{"compound": "VWN2(100) surface", "space_group": "Imm2, no. 44", "system": "slab thickness = 5.6 Å", "method": "DFT (r2SCAN)", "⟨d_NN⟩ [Å]": 2.016, "slab thickness between the outermost nuclei [Å]": 4.028, "smallest interatomic separation [Å]": 1.962}
{"compound": "CaBe2Ge2", "space_group": "P4/nmm", "system": "(100) surface, 6.1 Å film", "method": "DFT-PBE", "⟨d_NN⟩ [Å]": 2.491, "slab thickness between the outermost nuclei [Å]": 4.468, "smallest interatomic separation [Å]": 2.319}
{"compound": "InI(001) surface", "space_group": "Cmcm, no. 63", "system": "slab thickness = 14.1 Å", "method": "DFT-PBEsol", "⟨d_NN⟩ [Å]": 3.180, "slab thickness between the outermost nuclei [Å]": 11.72, "smallest interatomic separation [Å]": 3.152}
{"compound": "Hf2GaSi(100) surface", "space_group": "Pmn21, no. 31", "system": "slab thickness = 3.7 Å", "method": "DFT-PBEsol", "⟨d_NN⟩ [Å]": 2.624, "slab thickness between the outermost nuclei [Å]": 2.559}
{"compound": "WReCo2P2(100) surface", "space_group": "Pmn21, no. 31", "system": "slab thickness = 7.6 Å", "method": "DFT-PBE", "⟨d_NN⟩ [Å]": 2.274, "slab thickness between the outermost nuclei [Å]": 5.939, "smallest interatomic separation [Å]": 2.201}
{"compound": "NiCdSb4(001) surface", "space_group": "P21/c, no. 14", "system": "slab thickness = 13.3 Å", "method": "DFT-PBE", "⟨d_NN⟩ [Å]": 2.667, "slab thickness between the outermost nuclei [Å]": 10.65, "smallest interatomic separation [Å]": 2.551}
{"compound": "Si2N2O(110) surface", "space_group": "Cmc21, no. 36", "system": "slab thickness = 18.8 Å", "method": "DFT-PBEsol", "⟨d_NN⟩ [Å]": 1.663, "slab thickness between the outermost nuclei [Å]": 17.21, "smallest interatomic separation [Å]": 1.607}
{"compound": "InGaNAs(11-20) surface", "space_group": "R3m, no. 160", "system": "slab thickness = 3.7 Å", "method": "DFT-PBE", "⟨d_NN⟩ [Å]": 2.112, "slab thickness between the outermost nuclei [Å]": 3.014, "smallest interatomic separation [Å]": 1.881}